First-principles data

| crystal | symmetry | functional | result |
|---|---|---|---|
| K$_{2}$NbI$_{4}$Br$_{2}$ | C2/m, #12 | r²SCAN+rVV10 | m$_{e}$* 2.10 mₑ |
| La2Rh4BiSb3 | P-4m2 | DFT-r2SCAN | magnitude of C$_{Q}$(Bi) 401 MHz; Bi NQR frequency ν$_{NQR}$ (highest line) 66.9 MHz |
| La$_{3}$Ir$_{3}$Sb$_{4}$ | I$\bar{4}$3d, #220 | DFT-r2SCAN | CIE L* 69; CIE a* -6; CIE b* -1; C* 6 |
| CaCuF$_{6}$ | R$\bar{3}$m, #166 | DFT-r2SCAN | principal EFG component V$_{zz}$ at the Ca site -1.36 ×10²¹ V/m²; EFG asymmetry (Ca) 0.00; magnitude of C$_{Q}$(Ca) 1.35 MHz; Ca NQR frequency ν$_{NQR}$ (highest line) 0.288 MHz; principal EFG component V$_{zz}$ at the Cu site 0.25 ×10²¹ V/m²; EFG asymmetry (Cu) 0.00 |
| ordered BaIn$_{1.5}$Ga$_{0.5}$ | Cm, #8 | DFT-r2SCAN | absorption cross section per unit volume of a small sphere in water from 400 to 700 nm 12 μm²/μm³; absorption cross section per unit volume of a small sphere in water from 700 to 1350 nm 3.4 μm²/μm³ |
| CuCo$_{4}$S$_{8}$ | F$\bar{4}$3m, #216 | DFT-r2SCAN | principal EFG component V$_{zz}$ at the Cu site 0.00 ×10²¹ V/m²; principal EFG component V$_{zz}$ at the Co site -1.63 ×10²¹ V/m²; EFG asymmetry (Co) 0.00; magnitude of C$_{Q}$(Co) 16.5 MHz; Co NQR frequency ν$_{NQR}$ (highest line) 3.55 MHz |
| Tl2InSbBr6 | R3 | r²SCAN+rVV10 | distance between the nearest antimony and bromine atoms 2.70 Å; distance between the nearest indium and bromine atoms 3.08 Å; distance between the nearest thallium and bromine atoms 3.33 Å |
| NaPdZr$_{2}$F$_{11}$ | C2/m, #12 | DFT-r2SCAN | mean Bader basin volume V$_{Bader}$ of Na 8.6 Å^3; mean Bader basin volume V$_{Bader}$ of Pd 15.0 Å^3; mean Bader basin volume V$_{Bader}$ of Zr 9.5 Å^3; mean Bader basin volume V$_{Bader}$ of F 15.9 Å^3 |
| TiMn$_{6}$Ge$_{6}$ | P6/mmm, #191 | DFT-r2SCAN | absorption cross section per unit volume of a small sphere in water from 400 to 700 nm 13 μm²/μm³; absorption cross section per unit volume of a small sphere in water from 700 to 1350 nm 4.3 μm²/μm³ |
| La2Rh3Al5 | Ibam | DFT-r2SCAN | imaginary part of the interband dielectric function at 3 eV 13; imaginary part of the interband dielectric function at 5 eV 8.7 |
| IrGa$_{2}$ | Cmcm, #63 | DFT-r2SCAN | mean net atomic charge of Ir from Bader analysis -1.20 e; mean net atomic charge of Ga from Bader analysis 0.60 e |
| Ta$_{6}$O$_{13}$(TeO$_{3}$)$_{2}$ | P6$_{3}$/m, #176 | r²SCAN+rVV10 | mean Bader basin volume V$_{Bader}$ of Ta 8.9 Å^3; mean Bader basin volume V$_{Bader}$ of Te 15.8 Å^3; mean Bader basin volume V$_{Bader}$ of O 13.4 Å^3 |